Task: estimate the PW91 result for rhombohedral Ba3Ag2 (R-3, No. 148) (uniaxial [11-20] strain of +2%, laterally clamped).
Answer: electronic DOS in a window of about ±0.4 eV centered on the Fermi energy 0.829 states/eV per atom

Task: estimate the PW91 result for orthorhombic Co3NiSi8 (Cmmm, No. 65) (under 16 GPa pressure).
Answer: electronic DOS in a window of about ±0.4 eV centered on the Fermi energy 0.253 states/eV per atom

Task: estimate the DFT (PBE) result for orthorhombic Ti8CN3 (C222, No. 21) (under 8 GPa pressure).
Answer: electronic DOS in a window of about ±0.4 eV centered on the Fermi energy 0.498 states/eV per atom

Q: What does DFT-LDA give for monoclinic Zr4Ti3N7 (C2/m, No. 12)?
A: The electronic DOS in a window of about ±0.4 eV centered on the Fermi energy is 0.365 states/eV per atom.

Q: What does DFT (PBE) give for Cr3SnN (R-3m) (-3% biaxial strain in the (11-20) plane, other dimensions held)?
A: The electronic DOS in a window of about ±0.4 eV centered on the Fermi energy is 0.949 states/eV per atom, the highest spin magnetic moment among all atomic sites is 1.224 μ_B, the strain energy is 31.50 meV atom⁻¹ and the average in-plane stress (tensile positive) is -14.41 GPa.

Task: estimate the DFT (PBE) result for orthorhombic PdRuFe4 (Cmme, No. 67) ((001) plane strained biaxially by +2.4%, remaining dimensions unchanged).
Answer: electronic DOS in a window of about ±0.4 eV centered on the Fermi energy 0.993 states/eV per atom, spin polarization near the Fermi level -18.72 %, highest spin magnetic moment among all atomic sites 2.811 μ_B and average in-plane stress (tensile positive) 8.718 GPa

Q: What does DFT (PBEsol) give for orthorhombic MnFe2Co3Ni6 (Pmm2, No. 25)?
A: The electronic DOS in a window of about ±0.4 eV centered on the Fermi energy is 0.975 states/eV per atom, the spin polarization near the Fermi level is -23.28 % and the highest spin magnetic moment among all atomic sites is 2.794 μ_B.

Q: What does DFT (PBE) give for Ruddlesden–Popper Sr3Ir2O7 (Ccce, No. 68) (+2% axial strain in the [100] direction) (remark: doubtful)?
A: The electronic DOS in a window of about ±0.4 eV centered on the Fermi energy is 0.526 states/eV per atom.